| Crystal | Space group | Case | Theory | Remark | Result |
|---|---|---|---|---|---|
| Al2ZnPt3Zr3 | Amm2, #38 | (010) face, thickness t = 6.1 Å | HSEsol+SOC | doubtful | D(E) averaged from about 0.2 eV below to about 0.2 eV above E_F 0.662 states/eV per atom |
| Zn2NiPt6 | Fmmm, #69 | - | GGA-PBEsol | - | D(E) averaged from about 0.2 eV below to about 0.2 eV above E_F 0.807 states/eV per atom; polycrystalline shear modulus in the Voigt-Reuss-Hill approximation 82.87 GPa; VRH Young's modulus 223.2 GPa; Poisson's ratio (Hill) 0.347; polycrystalline longitudinal sound velocity 4.444 km s⁻¹; transverse elastic wave velocity in the polycrystal 2.153 km s⁻¹ |
| AuPd2Hf | P4/mmm, #123 | (110) face, thickness t = 9.7 Å | r²SCAN+SOC | - | D(E) averaged from about 0.2 eV below to about 0.2 eV above E_F 0.400 states/eV per atom |
| W4VTa3 | P4/mmm, #123 | (110) face, thickness t = 6.7 Å | r2SCAN meta-GGA | doubtful | D(E) averaged from about 0.2 eV below to about 0.2 eV above E_F 0.876 states/eV per atom |
| Ni3Rh | P6_3/mmc, #194 | (10-10) face, thickness t = 8.8 Å | r2SCAN meta-GGA | - | D(E) averaged from about 0.2 eV below to about 0.2 eV above E_F 1.243 states/eV per atom; spin polarization around the Fermi energy -76.32 %; highest spin moment of any atom 1.027 μB |
| YScAgCu | P4mm | (110) surface, 11.9 Å film | HSE06 hybrid DFT | - | D(E) averaged from about 0.2 eV below to about 0.2 eV above E_F 0.595 states/eV per atom |
| NiCr2B2 | Immm, #71 | - | GGA-PBEsol | - | D(E) averaged from about 0.2 eV below to about 0.2 eV above E_F 0.568 states/eV per atom; polycrystalline shear modulus in the Voigt-Reuss-Hill approximation 187.6 GPa; VRH Young's modulus 467.2 GPa; Poisson's ratio (Hill) 0.245; polycrystalline longitudinal sound velocity 8.836 km s⁻¹; transverse elastic wave velocity in the polycrystal 5.135 km s⁻¹ |
| BaAsF | Cmcm, #63 | (110) face, thickness t = 8.5 Å | r²SCAN+D3(BJ) | doubtful | D(E) averaged from about 0.2 eV below to about 0.2 eV above E_F 0.318 states/eV per atom |
| Sc4PdIn3 | P4/mmm | (110) surface, 11.6 Å film | GAM | - | D(E) averaged from about 0.2 eV below to about 0.2 eV above E_F 0.948 states/eV per atom |
| NiHf2Ge2 | C2/m, #12 | (010) face, thickness t = 3.9 Å | GGA-PBEsol | - | D(E) averaged from about 0.2 eV below to about 0.2 eV above E_F 0.784 states/eV per atom |
| AlZr6O | R-3, #148 | - | r²SCAN+SOC | - | D(E) averaged from about 0.2 eV below to about 0.2 eV above E_F 0.811 states/eV per atom |
| InPtRhHf | I-4m2, #119 | - | HSE06 hybrid DFT | - | D(E) averaged from about 0.2 eV below to about 0.2 eV above E_F 0.142 states/eV per atom |
| LuBiO2 | R-3m | - | mTASK | - | D(E) averaged from about 0.2 eV below to about 0.2 eV above E_F 0.095 states/eV per atom |
| TiNb2Ga2 | - | (100) film, about 14 Å thick (on the ordered crystal's own axes), with Al for the outermost Ga | GGA-PBEsol | - | D(E) averaged from about 0.2 eV below to about 0.2 eV above E_F 0.845 states/eV per atom; spin polarization around the Fermi energy -5.70 %; highest spin moment of any atom 0.413 μB |
| CeC2 | - | (110)-oriented film, ca. 10 Å thick, outermost cerium exchanged for strontium | GGA-PBEsol | - | D(E) averaged from about 0.2 eV below to about 0.2 eV above E_F 0.977 states/eV per atom; spin polarization around the Fermi energy 34.26 %; highest spin moment of any atom 0.279 μB |
| Mg3Ga2Al | Ibam | (010) surface, 14.2 Å film | r2SCAN meta-GGA | doubtful | D(E) averaged from about 0.2 eV below to about 0.2 eV above E_F 0.292 states/eV per atom |